Calculated properties

compound; symmetry; functional; net magnetization [μB per atom]
Ga6B; C2/m; r2SCAN; 0.00
Mn4Rh2AlGe; I4mm; r2SCAN; 0.22